According to GGA-PBE, SnSiO4 (010) in #65 (9.8 Å thick film) has an EA of 5.74 eV.
At the LDA level, SnSi3 (001) in #63 (6.0-Å-thick slab passivated with hydrogen) shows an EA of 3.54 eV.
According to PBE+D3, the (100) surface of Te5Se in P2 (5.8 Å film) has an EA of 4.78 eV.
At the r²SCAN level, a nanosheet of antimony triselenide in #62 (1L nanosheet) shows an EA of 4.29 eV. Measurements on Sb2Se3 (Pnma) find an electron affinity of 4.15 eV.
According to HSE06, a slab model of the (001) surface of sodium hexafluoroarsenate (≈8-Å-thick layer with the outermost F substituted by H, indices in the ordered crystal's lattice basis) has an EA of 2.02 eV.
According to rev-vdW-DF2, a sheet of MoTeSe in C2/m (2 layers) has an EA of 4.11 eV.
At the HSE06 level, a nanosheet of BiSbTe3 in #160 (1L nanosheet) (remark: doubtful) shows an EA of 4.16 eV.
According to HSE06@PBE, silver diphosphide (001) in #14 (14.5 Å thick film) has an EA of 4.86 eV.
According to r²SCAN, a nanosheet of AlGaCl6 in #5 (1L nanosheet) has an EA of 3.86 eV.
At the r2SCAN+rVV10 level, a sheet of SnSb2Te4 in R-3m (2 layers) shows an EA of 4.22 eV.
At the PBE+D3 level, MgZn3S3Se (010) in #8 (9.7 Å thick film) shows an EA of 3.24 eV.
At the r²SCAN level, the (100) surface of Sc3AlN4 in I4/mmm (8.8 Å film) shows an EA of 2.83 eV.
At the r²SCAN level, cubic magnesium stannide (111) (11.7 Å thick film) shows an EA of 2.97 eV.
According to PBEsol+D3(BJ), wurtzite cadmium telluride (10-10) (4.0 Å thick film) has an EA of 3.77 eV. In experiments on CdTe (zinc blende, F-43m), the electron affinity is 4.3 eV.
At the PBE+D3(BJ) level, a nanosheet of WSSe in #164 (4-layer slab) shows an EA of 4.93 eV.
According to GGA-PBE, the (001) surface of HfTiO4 in P2/c (10.2 Å film) has an EA of 3.86 eV.
According to GGA-PBE, Ag2GeS3 (010) in #36 (3.5 Å thick film) has an EA of 3.88 eV.
At the TPSS level, In2GaAlN4 (11-20) in #156 (6.7 Å thick film) shows an EA of 4.36 eV.
According to HSE06@PBE, zinc monoarsenide (010) in #61 (11.0 Å thick film) has an EA of 3.85 eV.
At the HSE06@PBE level, zinc-blende gallium arsenide (110) (6.1 Å thick film) shows an EA of 4.41 eV. Experiment gives it an electron affinity of 4.07 eV (single crystal, (110) face, photoelectric threshold minus gap).
At the r2SCAN+rVV10 level, In3GaP4 (010) in #8 (4.1 Å thick film) shows an EA of 3.57 eV.
According to r²SCAN, MgScAlO4 (11-20) in #160 (8.2 Å thick film) has an EA of 1.58 eV.
At the GGA-PBE level, MgS2 (11-20) in #166 (10.0 Å thick film) shows an EA of 4.01 eV.
At the r²SCAN level, a nanosheet of GeSSe in #10 (2-layer slab) shows an EA of 5.84 eV.
At the LDA level, the (11-20) surface of PbSnSSe in R3m (12.8 Å film) shows an EA of 3.81 eV.
According to PBE0@PBE, t-hafnia (100) (7.1 Å thick film) has an EA of 1.16 eV. As measured, HfO2 (phase not stated) has an electron affinity of 2.7 eV.
According to HSE06@PBE, zinc-blende SiGe (110) (4.0-Å-thick slab passivated with hydrogen) has an EA of 2.56 eV.
At the GGA-PBEsol level, Ga3PBi2 (100) in #44 (8.5 Å thick film) shows an EA of 3.87 eV.
At the revPBE level, HgCdSTe (11-20) in #160 (6.6 Å thick film) shows an EA of 3.64 eV.
According to rVV10, a nanosheet of InGaSe2 in #160 (2-layer slab) (remark: doubtful) has an EA of 4.83 eV.
According to PW91, Cs2ClI (11-20) in #166 (10.0 Å thick film) has an EA of 1.45 eV.
According to GGA-PBE, Al4GeO8 (001) in #12 (15.2 Å thick film) has an EA of 4.68 eV.